Simulation summary

* C18H10Cl6N4 (C2/c): r2SCAN+rVV10 minimum C–H interatomic distance 1.08 Å, minimum C–N interatomic distance 1.32 Å, minimum C–C interatomic distance 1.38 Å, minimum C–Cl interatomic distance 1.77 Å
* Na3LiZn2H8 (P-3m1): DFT (r2SCAN) minimum Zn–H interatomic distance 1.58 Å, minimum Li–H interatomic distance 1.95 Å, minimum Na–H interatomic distance 2.14 Å
* SrRh2P2 (P3221): DFT (r2SCAN) minimum Rh–P interatomic distance 2.28 Å, minimum Sr–P interatomic distance 3.07 Å
* AgCdBr4 (P2/m): r2SCAN+rVV10 minimum Ag–Br interatomic distance 2.64 Å, minimum Cd–Br interatomic distance 2.71 Å
* K5NpO6 (C2/m): DFT (r2SCAN) minimum Np–O interatomic distance 2.02 Å, minimum K–O interatomic distance 2.64 Å
* Ta₆Mn₇ (R3̄m): DFT (r2SCAN) minimum Mn–Mn interatomic distance 2.44 Å, minimum Ta–Ta interatomic distance 2.58 Å, minimum Ta–Mn interatomic distance 2.77 Å
* C₁₅H₁₃AgN₈O₃ (P1̄): r2SCAN+rVV10 minimum C–H interatomic distance 1.08 Å, minimum C–N interatomic distance 1.15 Å, minimum O–N interatomic distance 1.25 Å, minimum N–N interatomic distance 1.30 Å, minimum Ag–N interatomic distance 2.22 Å
* Ca₂MgAu₄Al₃ (P4̄m2): DFT (r2SCAN) minimum Au–Al interatomic distance 2.50 Å, minimum Mg–Au interatomic distance 2.66 Å, minimum Ca–Al interatomic distance 3.36 Å
* Eu₂(CO₃)₂(C₂O₄)·2H₂O (Amm2): DFT (r2SCAN) minimum H–O interatomic distance 0.97 Å, minimum C–O interatomic distance 1.25 Å, minimum Eu–O interatomic distance 2.43 Å
* Zr₂V₃Ru (P6₃/mmc): DFT (r2SCAN) minimum V–Ru interatomic distance 2.56 Å, minimum Zr–V interatomic distance 2.95 Å
* LaIrO5 (P-1): DFT (r2SCAN) minimum Ir–O interatomic distance 1.81 Å, minimum La–O interatomic distance 2.41 Å
* SrMgPdSn₂ (P4/nmm): DFT (r2SCAN) minimum Pd–Sn interatomic distance 2.66 Å, minimum Mg–Sn interatomic distance 2.94 Å, minimum Sr–Sn interatomic distance 3.54 Å
* Cd3In2F8 (C2/m): r2SCAN+rVV10 minimum Cd–F interatomic distance 2.22 Å, minimum In–F interatomic distance 2.37 Å
* Na3LaAc2S6 (C2/m): r2SCAN+rVV10 minimum La–S interatomic distance 2.91 Å, minimum Na–S interatomic distance 2.95 Å, minimum Ac–S interatomic distance 2.97 Å
* Mo6GaGe (Pm-3): DFT (r2SCAN) minimum Mo–Mo interatomic distance 2.47 Å, minimum Mo–Ga interatomic distance 2.76 Å, minimum Mo–Ge interatomic distance 2.76 Å
* Ba₂Ag₃Te₄ (Cmce): r2SCAN+rVV10 minimum Ag–Te interatomic distance 2.82 Å, minimum Ba–Te interatomic distance 3.43 Å
* Ca₄Pt₃Au (P4/mmm): DFT (r2SCAN) minimum Ca–Pt interatomic distance 3.00 Å, minimum Ca–Au interatomic distance 3.07 Å
* Eu3(SeO3)2Cl2 (C2): DFT (r2SCAN) minimum Se–O interatomic distance 1.68 Å, minimum Eu–O interatomic distance 2.47 Å, minimum Eu–Cl interatomic distance 3.01 Å
* C18H11N3O2 (P1): r2SCAN+rVV10 minimum C–H interatomic distance 1.08 Å, minimum C–N interatomic distance 1.15 Å, minimum O–N interatomic distance 1.23 Å, minimum C–C interatomic distance 1.35 Å
* ordered Hf₂Sn₀.₅Ge₀.₅ (P4/mcc): DFT (r2SCAN) minimum Ge–Ge interatomic distance 2.73 Å, minimum Sn–Sn interatomic distance 2.73 Å, minimum Hf–Ge interatomic distance 2.82 Å
* Ba3AgAu3 (Imm2): DFT (r2SCAN) minimum Ag–Au interatomic distance 2.77 Å, minimum Au–Au interatomic distance 2.95 Å, minimum Ba–Au interatomic distance 3.33 Å
* CrRh₁₂Zn₃ (P4/mmm): DFT (r2SCAN) minimum Cr–Rh interatomic distance 2.66 Å, minimum Rh–Rh interatomic distance 2.66 Å, minimum Rh–Zn interatomic distance 2.68 Å
* Nb₃Fe₂ (P4/mmm): DFT (r2SCAN) minimum Nb–Fe interatomic distance 2.68 Å, minimum Nb–Nb interatomic distance 2.82 Å
* YbIrSb (Pnma): DFT (r2SCAN) minimum Ir–Sb interatomic distance 2.65 Å, minimum Yb–Ir interatomic distance 3.00 Å